Simulation summary

tetragonal-phase (P4mm) BaTiO<sub>3</sub>(001) with SrO-terminated SrRuO<sub>3</sub>(001) top and bottom contacts shorted together, 17 cation planes thick, ending in TiO2, cubic perovskite SrRuO3 strained to fit the film, abrupt single-domain model, with Hf in place of all the outermost cations at its top interface, polarized away from the top interface
functional: r²SCAN+rVV10
remark: the same calculation in HSE06 missed its lab check
electron barrier (interface that the polarization points away from): 1.02 eV
electron barrier (interface that the polarization points toward): 0.34 eV
hole barrier (interface that the polarization points away from): 1.19 eV
hole barrier (interface that the polarization points toward): 1.87 eV

SiOCH model surface of methylated a-SiO<sub>2</sub> (2.8 Si-CH<sub>3</sub>/nm², 1.4 OH/nm²), reaction O-[C3H9Si]* + Ru(EtCp)(NC4H4) → O-Ru(NC4H4)* + [C3H9Si]EtCp (Ru(EtCp)(NC4H4) = (ethylcyclopentadienyl)(pyrrolyl)ruthenium) at a full inhibitor layer of (dimethylamino)trimethylsilane (bound by SiMe3(NMe2) + H* → SiC3H9* + C2H7N; 0.7 per nm²), supercell area 1.45 nm², p<sub>gas</sub> = 10 Pa
functional: transition-state theory on ωB97M-V//r²SCAN+rVV10
remark: not checked against measurements; a higher saddle may lie on the way; from a constrained structure, not a true saddle; one patch of a glass that a learned potential made; the slab may have a lower form; with estimated vibrations
log10 of the net rate per site in s⁻¹, ignoring competing reactions (150 °C): -50.2
log10 of the net rate per site in s⁻¹, ignoring competing reactions (250 °C): -41.1
log10 of the net rate per site in s⁻¹, ignoring competing reactions (350 °C): -34.8